Calculated properties

- Pt3Sc2Te3 (space group Imm2): DFT-r2SCAN net magnetic moment μ 0.0 μ_B/atom
- InHf4S8 (space group R3m): DFT-r2SCAN net magnetic moment μ 0.0 μ_B/atom